Computed values

| Compound | Symmetry | Method | Volume [Å³/atom] |
|---|---|---|---|
| Ba2PtO | I4/mcm, no. 140 | DFT-HSE06 | 25.8 |
| Na2LiPr3Cl12 | P1, no. 1 | r2SCAN+rVV10 | 23.1 |